Computed values

With DD-r2SCANH with spin-orbit coupling, we obtain for trigonal Ba2BrN (No. 164) a theoretical band gap of 2.8 eV.
With r2SCAN+rVV10, we obtain for LiOH (P4/nmm) a theoretical band gap of 4.9 eV.
With HSE, we obtain for monoclinic O4SbTa (No. 15) a theoretical band gap of 3.4 eV. In experiments on O4SbTa (phase not stated), the band gap is 3.7 eV (powder).
Calculations on hexagonal AuCdCs2Sb (No. 194) with HSE yield a theoretical band gap of 0.7 eV.
Calculations on orthorhombic Cd2O4Pb (No. 55) with HSE yield a theoretical band gap of 1.2 eV. When Cd2O4Pb (amorphous) is measured, the optical gap is 1.8 eV.
Calculations on orthorhombic As2PtRb2 (No. 63) with HSE yield a theoretical band gap of 1.2 eV.
With HSE, we obtain for trigonal sodium hexachlorohafnate (No. 162) a theoretical band gap of 5.5 eV.
Calculations on tetragonal Hf2O8SiTi (No. 119) with HSE yield a theoretical band gap of 5.5 eV.
Calculations on PbBiO2I (Cmcm) with HSE yield a theoretical band gap of 2.8 eV. When PbBiO2I (I4/mmm) is measured, the band gap is 1.9 eV.
Calculations on tetragonal Br4I2Rb2Te (No. 87) with HSE yield a theoretical band gap of 2.2 eV.
Calculations on orthorhombic BaO7SrTa2 (No. 71) with G0W0 with spin-orbit coupling yield a theoretical band gap of 4.2 eV.
With HSE, we obtain for triclinic MoNaO6V (No. 2) a theoretical band gap of 4.4 eV.
With HSE, we obtain for monoclinic Ag3CsSe2 (No. 12) a theoretical band gap of 1.0 eV.
With HSE, we obtain for hexagonal HgO2Sr (No. 194) a theoretical band gap of 4.0 eV.
Calculations on Sc2Ta4O2Se11 (P-1) with r2SCAN+rVV10 yield a theoretical band gap of 0.7 eV.
Calculations on monoclinic Al12O21Sr8Te2 (No. 8) with r²SCAN yield a theoretical band gap of 3.0 eV.